Simulation summary

| crystal | symmetry | theory | remark | ΔEf [eV/atom] | expt. |
|---|---|---|---|---|---|
| ZnGa2Se2Te2 | C2, No. 5 | SevenNet-l3i5 (machine-learned potential) | - | -0.51 | - |
| Ni4GeSi3 | R3, No. 146 | SevenNet-l3i5 (machine-learned potential) | - | -0.37 | - |
| TiNbCN | P4/mmm, No. 123 | DFT-LDA | - | -1.35 | - |
| Mn5CdTe | P4/mmm, No. 123 | MACE-MPA-0 (machine-learned potential) | - | 0.35 | - |
| La2VCo16 | R3m | DFT (PBE) | - | -0.05 | - |
| BaAlSi | P-6m2, No. 187 | vdW-DF2 | - | -0.51 | - |
| CsMoF3 | Pm-3m, No. 221 | DFT (PBEsol) | - | -1.79 | - |
| SnZn3O4 | P3m1, No. 156 | AM05 | doubtful: it includes the strain energy of another functional's geometry | -1.24 | - |
| Hg6S2Se3Te | P3m1, No. 156 | DFT (PBEsol) | doubtful: it includes the strain energy of another functional's geometry | -0.15 | - |
| In4Ga4SSe7 | P3m1 | r²SCAN+rVV10 | doubtful: it includes the strain energy of another functional's geometry | -0.65 | - |
| BiAsSe2Te | R3m | PET-MAD-S 1.6+D3(BJ) (machine-learned potential) | - | -0.17 | - |
| Hf4SSe7 | Cm, No. 8 | rev-vdW-DF2 | doubtful: it includes the strain energy of another functional's geometry | -1.43 | - |
| Li2AgCl3 | Immm, No. 71 | r²SCAN+D3(BJ) | doubtful: it includes the strain energy of another functional's geometry | -1.62 | - |
| Pb3SnRu2O9 | P4/mmm | MACE-MPA-0 (machine-learned potential) | - | -1.19 | - |
| Li2AgSn | Fm-3m, No. 225 | PET-OMat-S (machine-learned potential) | - | -0.32 | - |
| ferroelectric orthorhombic HfO2 | - | DFT-LDA | doubtful: it includes the strain energy of another functional's geometry | -4.00 | HfO2 (phase not stated): formation enthalpy -266 kcal/mol (298 K) |
| Nb3Ga2 | P4/mbm, No. 127 | PW91 | doubtful: it includes the strain energy of another functional's geometry | -0.32 | - |
| CSi4 | Cm, No. 8 | DFT (PBE) | - | 0.13 | - |
| IrNiGeSi | P4mm | DFT-LDA | doubtful: it includes the strain energy of another functional's geometry | -0.38 | - |
| ReSSe | R3m, No. 160 | optB88-vdW | doubtful: it includes the strain energy of another functional's geometry | -0.24 | - |
| FeZnTe2 | R3m, No. 160 | SevenNet-0 (machine-learned potential) | not the ground state | -0.14 | - |
| Zr2TiSiO8 | Cmm2, No. 35 | r2SCAN meta-GGA | doubtful: it includes the strain energy of another functional's geometry | -3.33 | - |
| HfZrN2 | P-3m1, No. 164 | SCAN | doubtful: it includes the strain energy of another functional's geometry | -1.65 | - |
| Cd7S5Se2 | R3m, No. 160 | PET-OMat-S+D3(BJ) (machine-learned potential) | - | -0.64 | - |
| AlB2N2P | P-6m2, No. 187 | PET-OMat-S+D3(BJ) (machine-learned potential) | - | -0.18 | - |
| TiNbSi4 | F222 | r2SCAN meta-GGA | doubtful: it includes the strain energy of another functional's geometry | -0.52 | - |
| Ge2Sn2S3Se | Pm | rev-vdW-DF2 | doubtful: it includes the strain energy of another functional's geometry | -0.42 | - |
| orthorhombic LaInO3 | Pnma, No. 62 | SevenNet-0+D3(BJ) (machine-learned potential) | - | -2.64 | - |
| Pb2CaCl6 | I4/mmm, No. 139 | PET-OMAD-S (machine-learned potential) | - | -1.44 | - |
| WZrSi2 | Pmc21, No. 26 | DFT (PBEsol) | doubtful: it includes the strain energy of another functional's geometry | -0.42 | - |
| Fe2Au3Ni3 | P-4m2, No. 115 | SCAN | doubtful: it includes the strain energy of another functional's geometry | 0.00 | - |
| AgCo2 | P-3m1, No. 164 | PET-OMat-S (machine-learned potential) | - | 0.29 | - |